Simulation summary

When a Ru atom (bonded to 7 C, and to N and Si of the surface) of intact adsorbed RuCp2 on pristine (0001) facet of β-phase Si3N4 (adsorbed at an areal density of 0.67/nm²) is calculated with r²SCAN on r²SCAN+rVV10 geometries (remark: the surface is metastable, as it has a lower form; partly dissociated, with a bond stretched by over 18%), the Bader charge on Ru in the ground state is 0.42 e.

We ran hybrid DFT (HSE06) on Ca on Y's site in cubic Y2O3 in Ia-3 (charge 0, spin 1/2, on the Y site with 6 O at a mean 2.28 Å, about C1 symmetry, nucleus: O with 4 Y at 2.27 to 2.35 Å, 2.82 Å from the atom with the most spin) (remark: a lower, rearranged state exists) and found that its N_p↑ − N_p↓ in the atom's PAW sphere is 0.066 electrons.

When an O atom (bonded to 2 In and 1 Ga; 3.97 Å from the defect) at an O vacancy holding one H (charge -1; as H on metal; the missing O was bonded to 2 In and 2 Ga; nearest metals In at 1.8 Å, Ga at 2.0 Å, In at 2.1 Å, Ga at 2.5 Å and Ga at 3.7 Å) in indium gallium oxide (amorphous, 1 In per 2 Ga) is calculated with LAK on r²SCAN geometries (remark: such values missed their lab check; a learned potential made the glass; metals trap two of the electrons, and in HSE06 such forms are almost never as stable as charge +1), the C_Q (e²qQ/h) of ¹⁷O is 3.96 MHz.

When O at a vacancy of Si near Si on Ti's site in Ti5Si3 in P63/mcm (replacing one 4d Ti atom) is calculated with RPBE + defect scattering theory (remark: not checked against measurements; only the initial slope, as a whole at.% may add far less; probably only metastable against splitting into two defects), the direction-averaged residual resistivity per atomic percent in the dilute limit is 122 μΩ cm per at.%.

When B_C near the 4H-SiC(11-20)/SiO2 interface (2.2 Å deep in the 4H-SiC, measured from interface 1) is calculated with DFT (r2SCAN) (remark: one site in one model; shallow levels aren't counted; includes a wider rearrangement of the stack), the stable charge state in the p-type limit (E_F at the top of the 4H-SiC valence band) is 1 e and the lowest-formation-energy charge state at the 4H-SiC conduction band minimum is -1 e.

We ran r²SCAN+rVV10 on tetragonal (P42/nmc) HfO2:Gd with Gd at a cation-site fraction of 6.25% and compensating V_O at an O-site fraction of 1.56% (on a (111) polar-phase template at 0% epitaxial strain, in its own energetically favored orientation, one Hf30Gd2O63 quasirandom configuration) (remark: this method missed its lab check; the tetragonal cell is distorted, and is tetragonal only on average) and found that its ΔE relative to the polar Pca2_1 film is 38.8 meV per formula unit.

When a Zn–Zr defect pair (ZnIn–ZrIn) in bixbyite In2O3 (charge +1, spin 1/2, on the In site with 6 O at a mean 2.19 Å and the In site with 6 O at a mean 2.19 Å, about C1 symmetry, nucleus: O with 3 In at 2.17 to 2.27 Å, with the most spin) is calculated with r²SCAN on HSE06 geometries (remark: in a test radical the isotropic part was over 25% off the all-electron value), the isotropic hyperfine parameter a for ¹⁷O is -88.6 MHz and the anisotropic ¹⁷O hyperfine coupling constant b (A∥ = a + 2b) is -109 MHz.

When 1L-GaS on polar 1L-CuGaP2Se6 (√3×√3 on 1×1, 30° twist, polar layer lattice-matched by strain, its polarization P directed away from GaS, contact at its Cu-free surface) is calculated with HSE06 on r²SCAN+rVV10 geometries (remark: not checked against measurements), the E_VBM(GaS) − E_VBM(polar layer) is -0.529 eV and the GaS VBM vs. vacuum below the polar layer is -6.325 eV.

When a C atom (bonded to 3 H and Al, and to Ta of the surface) of intact adsorbed AlMe2(OiPr) on clean, distorted cubic TaN(100) surface (adsorbed at an areal density of 0.65/nm²) is calculated with r²SCAN ΔSCF on r²SCAN+rVV10 geometries (remark: its lab check passed, but had no case like this; the thin slab distorts; the surface is metastable, as it has a lower form; the slab is probably too thin, so it may be 0.4 eV off), the C 1s binding energy (referenced to the Fermi level, calibrated to one measured line) is 284.66 eV.

We ran rev-vdW-DF2 on an ordered monolayer of the carboxylic acid C12H25NO2 (R-COOH → RCOO* + ½ H2, R = 11-aminoundecyl) on bare Cu(100) surface (2-molecule cell, 5.26 molecules/nm²) (remark: this kind of calculation missed its lab check; such changes were mostly too negative) and found that its work function shift relative to the uncoated surface is -1.78 eV.

When a vacancy–H defect pair (Va_Al–H_i) in B3 AlAs (ground-state structure at each charge state q) is calculated with DFT (r2SCAN) (remark: not checked against measurements), the min eig(P_ij), elastic dipole tensor, q = -2, E_F − E_VBM = 0 (positive for expansion) is -3.7 eV, the intermediate principal component of the defect elastic dipole in charge state -2, Fermi energy at the valence-band maximum, positive for a defect that expands the host is -1.3 eV and the P_max(q = -2, E_F = E_VBM), largest eigenvalue of the elastic dipole tensor (positive = expansion) is -1.3 eV.

When the reaction Ta(NMe2)5 → Ta(NMe2)4* + NMe2* (dissociative adsorption) on bare α-quartz SiO2(0001), closed by siloxane bridges (1.44 nm² cell) is calculated with r²SCAN+rVV10 (remark: charges from the smooth valence density), the Σq_Bader over the gas-derived atoms at the TS is 0.09 e.

When an O atom (bonded to 3 Ga; 2.59 Å from the defect) at interstitial H (charge -1; as H on metal; nearest metals Zn at 1.7 Å, Ga at 1.7 Å, Zn at 2.5 Å, Ga at 2.9 Å and Ga at 3.1 Å) in gallium zinc oxide (amorphous, 5 Ga per 1 Zn) is calculated with DFT (r2SCAN) (remark: such values missed their lab check; a learned potential made the glass; usually not the lowest form at this charge), the C_Q (e²qQ/h) of ¹⁷O is 4.58 MHz and the EFG asymmetry parameter η is 0.28.

We ran DFT (r2SCAN) on O-vacancy defect near the interface of an amorphous ZrO2 film on amorphous Al2O3 (depth in a-Al2O3 = 1.9 Å, relative to interface 1) (remark: one site in one model; shallow levels aren't counted; includes a wider rearrangement of the stack; a lower structure may be missing) and found that its stable charge state at the a-ZrO2 VBM is 2 e and its stable charge state at the CBM of amorphous ZrO2 is 0.00 e.

We ran DD-PBE0 on an O vacancy holding one H in amorphous In-Ga-Mg oxide (In:Ga:Mg = 1:1:1) (mean over sites) (remark: a learned potential made the glass; not checked against measurements; some of its traps are shallow in r2SCAN, and may ionise in a larger cell) and found that its (-/+) transition level below the conduction band is 0.18 eV and its energy of the conduction band minimum relative to the (+1/-1) transition level, after any downhill hop at each charge is 0.06 eV.

We ran ωB97M-V/SMD//B3LYP-D4 with no outer waters and a literature proton hydration energy on the aqueous equilibrium [Mn(C2H6O7P2)(H2O)4] ⇌ [Mn(C2H5O7P2)(H2O)4]⁻ + H⁺ (ligand, in any protonation state: 1-hydroxyethane-1,1-diphosphonate) (remark: this method missed its lab check; the method's mean absolute error on like measurements is 4.1 log units) and found that its acid dissociation constant (pKa) at 25 °C is 6.1 and its standard Gibbs free energy of reaction at 25 °C is 35.0 kJ mol⁻¹.

When atomic hydrogen adsorbed on rhodium (211) with CO preadsorbed at 5.6 per nm² (A = 1.07 nm²) is calculated with RPBE//rev-vdW-DF2 (remark: the same calculation in rev-vdW-DF2 missed its lab check on clean surfaces), the ΔE_f (vs. H2(g)) is -0.15 eV and the E_ads − E_ads(clean surface), positive if weaker is 0.28 eV.

We ran hybrid DFT (HSE06) on a C–N defect pair (CSi–NC) in 4H-SiC (4H polytype, charge 0, spin 1/2, on the hexagonal site of C and the quasi-cubic site of Si, about Cs symmetry, nucleus: N with 3 Si at 1.77 Å, part of the defect, 2.76 Å from the atom with the most spin) and found that its N_p↑ − N_p↓ in the atom's PAW sphere is 0.012 electrons.

When O_i near the a-Al2O3/a-InGaZn4O7 interface (z = 0.3 Å into a-Al2O3 (z = 0 at interface 2), nearest bonded atoms 3 Al at q = 0 and 3 Al at q = -2) is calculated with TASK (remark: one site in one model; shallow levels aren't counted; the defect moves or rebonds away from this site), the stable charge state at the a-InGaZn4O7 VBM is 0.00 e and the stable charge state at the CBM of amorphous InGaZn4O7 is -2 e.

When HfO2 (polar orthorhombic, No. 29) doped with La on 6.25% of cation sites and H on 3.12% of anion sites (zero stress, single Hf30La2O62H2 SQS, single domain, axis 1 ∥ long axis, axis 3 ∥ P (fluorite reference)) is calculated with hybrid DFT (HSE06) (remark: not checked against measurements), the piezoelectric coefficient e33 is -1.34 C/m2, the piezoelectric coefficient e31 is -1.92 C/m2, the piezoelectric coefficient e32 is -1.40 C/m2, the piezoelectric coefficient e15 is -0.35 C/m2 and the piezoelectric coefficient e24 is 0.45 C/m2.

When the loss of one H atom from adsorbed CH3CH(CH3)OH to the Mo(110) surface, leaving CH3CH(CH3)O* and H*, at an iodine precoverage of 5.3 atoms per nm² (A = 1.12 nm²) is calculated with optB88-vdW//rev-vdW-DF2 (remark: the same calculation in rev-vdW-DF2 missed its lab check on clean surfaces' barriers), the activation energy (E_a) relative to the adsorbed reactant state is 0.53 eV and the ΔE_TS relative to the clean surface (gas-phase reference for both) is 0.50 eV.

We ran DFT (r2SCAN) on an In atom (bonded to 5 O; 2.65 Å from the defect) at interstitial H (charge +1; as a hydroxyl; nearest metals Ga at 2.4 Å, Ga at 2.5 Å, In at 2.7 Å, Ga at 2.9 Å and Ga at 3.0 Å) in amorphous mixed oxide of indium, gallium and zinc in the atomic proportions 2:3:1 (remark: not checked against measurements; a learned potential made the glass; without the cell's charged background, about 0.2 eV higher per unit of positive charge; with the core hole its sign may differ) and found that its initial-state In 1s core-level binding energy shift relative to the In average in the defect-free film is 0.40 eV and its initial-state ΔBE(In 1s) vs. the same atom without the defect is 0.12 eV.

We ran HISS on a Si dangling bond with three Si back-bonds in the near-interface region of Si(001) covered by SiO2, model 3 (0.8 Å into the Si from interface 2, total charge 0, reaction: Si• + HF → Si-F + H) (remark: one path at one site in one model; the released atom ends up bonded, not free; not checked against measurements) and found that its forward reaction barrier is 1.26 eV.

We ran DD-RSH-CAM on B on O's site in ZrSiO4 in I41/amd and found that its minimum B–Si interatomic distance in charge state -3 is 1.79 angstrom and its distance of the B atom from the lattice site, charge -3 is 0.16 angstrom.